According to optB88-vdW//r2SCAN+rVV10, the reaction RuO4 → RuO3* + O* at a full inhibitor layer of methanesulfonic acid (bound by MeSO3H → CH3SO3* + ½ H2; 5.6 per nm²) on pristine TiN(100) (surface cell area 1.78 nm²) (remark: not checked against measurements; from a constrained structure, not a true saddle; its electronic state is in doubt) has a transition-state energy relative to the separated reactants of 3.56 eV and a transition-state energy difference between the inhibited and uninhibited surfaces (inhibited − uninhibited, each at its best site) of 9.63 eV.
At the optB88-vdW//r2SCAN+rVV10 level, the reaction Ta(NtBu)(NMe2)3 → Ta(NtBu)(NMe2)2* + NMe2* (Ta(NtBu)(NMe2)3 = (tert-butylimido)tris(dimethylamido)tantalum) at a full inhibitor layer of butanethiol (bound by BuSH → C4H9S* + ½ H2; 6.1 per nm²), less one molecule per cell, on bare Cu(111) (1.48 nm² cell) (remark: not checked against measurements; a surface atom is drawn up, over an unknown barrier; an inhibitor lifts off the surface, over an unknown barrier; an unconfirmed saddle; includes a rearrangement of the surface; the inhibitors move aside, over an unknown barrier) shows a transition-state energy relative to the separated reactants of 1.03 eV, an energy barrier with respect to the adsorbed state of 1.96 eV and a transition-state energy difference between the inhibited and uninhibited surfaces (inhibited − uninhibited, each at its best site) of 1.99 eV.
According to r2SCAN+rVV10, the reaction [C3H4F3S]* + HfCl4 → Cl* + [C3H4F3S]HfCl3 at a full inhibitor layer of CF3C2H4SH (bound by CF3C2H4SH → C3H4SF3* + ½ H2; 6.1 per nm²), less one molecule per cell, on W(110) (clean surface) (surface cell area 1.48 nm²) (remark: not checked against measurements; from a constrained structure, not a true saddle; the reference layer relaxed to a lower form; the top may be a constrained point on the way into the layer) has a transition-state energy relative to the separated reactants of 1.29 eV.
According to HSE06-D3(BJ)//r2SCAN+rVV10, the reaction O-H* + Ni(dmap)2 → O-Ni(dmap)* + Hdmap (Ni(dmap)2 = bis(1-dimethylamino-2-propoxo)nickel) at a full inhibitor layer of (dimethylamino)trimethylsilane (bound by SiMe3(NMe2) + H* → SiC3H9* + C2H7N; 2.8 per nm²) on a-SiO2 with an OH site density of 4.1 sites/nm² (surface cell area 1.45 nm²) (remark: not checked against measurements; from a constrained structure, not a true saddle; its electronic state is in doubt; one patch of a glass that a learned potential made; the slab has a lower form) has a transition-state energy relative to the separated reactants of 2.20 eV and a transition-state energy difference between the inhibited and uninhibited surfaces (inhibited − uninhibited, each at its best site) of 4.01 eV.
At the r2SCAN+rVV10 level, the reaction MoOCl4 → MoOCl4* (in which the surface's O-H bond parts) on a-HfO2 with an OH site density of 6.7 sites/nm² (surface cell area 1.19 nm²) (remark: this method missed its lab check on barriers; a structure isn't fully relaxed; its electronic state is in doubt; one patch of a glass that a learned potential made; other bonds change too) shows a transition-state energy relative to the separated reactants of -0.27 eV.
According to optB88-vdW//r2SCAN+rVV10, the reaction Rh(acac)3 → Rh(acac)2* + acac* (Rh(acac)3 = tris(acetylacetonato)rhodium) at a full inhibitor layer of aniline (bound by aniline → C6H6N* + ½ H2; 1.9 per nm²) on Ru(0001) (clean surface) (surface cell area 1.57 nm²) (remark: not checked against measurements) has a transition-state energy relative to the separated reactants of 1.15 eV, an energy barrier with respect to the adsorbed state of 2.32 eV, a transition-state energy difference between the inhibited and uninhibited surfaces (inhibited − uninhibited, each at its best site) of 3.68 eV and an energy of the adsorbed products relative to the separated reactants of -0.22 eV.
At the rev-vdW-DF2//r2SCAN+rVV10 level, the reaction Ru(tmm)(CO)3 → Ru(tmm)(CO)2* + CO (Ru(tmm)(CO)3 = tricarbonyl(trimethylenemethane)ruthenium) at a full inhibitor layer of aniline (bound by aniline → C6H6N* + H*; 2.7 per nm²) on bare amorphous Al2O3 surface (surface cell area 1.11 nm²) (remark: not checked against measurements; an unconfirmed saddle; one patch of a glass that a learned potential made) shows a transition-state energy relative to the separated reactants of 1.86 eV, an energy barrier with respect to the adsorbed state of 2.73 eV and a transition-state energy difference between the inhibited and uninhibited surfaces (inhibited − uninhibited, each at its best site) of 1.66 eV.